crystal  symmetry  case  functional  remark  result
HBr on amorphous Si3N4 (4.3 NH2 and 4.3 NH per nm²)  -  molecular adsorption, coverage 0.86 nm⁻²  r2SCAN+rVV10  one small patch, and a learned potential made the glass; the surface is metastable, as it has a lower form; at best metastable, as a reacted form is lower in r2SCAN+rVV10  energy cost of deforming the surface to its adsorbed geometry 0.01 eV; energy cost of distorting the adsorbate from its free geometry to its adsorbed geometry 0.00 eV; interaction energy of adsorbate and substrate frozen in their adsorbed geometries -0.34 eV; nonlocal dispersion contribution to the adsorption energy -0.16 eV; adsorption ΔZPE 0.04 eV; harmonic wavenumber of the highest-frequency adsorbate mode 2519 cm^-1
pseudomorphic Mo overlayer on Ir(100)  -  -  r2SCAN+rVV10  -  in-plane biaxial strain relative to the film's own bulk bcc (100) (positive = tensile) -13.8 %; biaxial strain ε vs. fcc (100) at equal volume per atom (tensile > 0) -3.2 %
InGaZnO4  P2/m  vacancy of Zn next to interstitial H, with its cations ordered, in its lowest form at each charge  DD-r2SCAN  not checked against measurements  V_rel (q = -1, EF = VBM) -3.2 Å^3; relaxation volume in charge state -1 with the Fermi level at the conduction band minimum -6.9 Å^3; rate of change of the formation energy with equibiaxial tensile strain in (001), charge -1, Fermi level at the top of the valence band -118 meV/%; strain derivative of the defect formation energy under uniaxial tension along [100], charge state -1, Fermi level at the VBM -31 meV/%
(101)-oriented alpha-cristobalite SiO2 with 4.9 Q3 Si-OH surface sites per nm²  -  band of the O-H stretch of OH bonded to Hf and Si (one mode per cell) at the reacting site after the step O-H* + Hf(NEtMe)4 → O-Hf(NEtMe)3* + HNEtMe, in-plane cell area of 1.6 nm²  r2SCAN+rVV10  the product may have lower forms  mean bond length ⟨r⟩ of the stretching bonds 0.966 Å; Cartesian interatomic force constant along the bond 47.7 eV/Å²